Calculated properties

Formula	Symmetry	Case	Functional	Result
CsCl-type ruthenium aluminide	-	-	DFT (PBE)	electronic density of states near the Fermi level (within about 0.2 eV) 0.813 states/eV per atom; ⟨v_F⟩ 5.455 10⁵ m/s; Drude plasma energy ħω_p averaged over directions 7.699 eV; ρ × λ (directional average) 5.615 10⁻¹⁶ Ω m²
CaZnCl4	-	sheet, +0.75% biaxial strain in its plane	r2SCAN meta-GGA	VBM depth below vacuum 8.31 eV
PbSi₅C₅Sn	Cm	-	DFT (PBEsol)	formation energy 0.37 eV per atom
TaNbW₂Se₈	P6̄m2	-1.5% uniaxial deformation along [112̄0]	r²SCAN+D3(BJ)	V/N 21.1 Å3/atom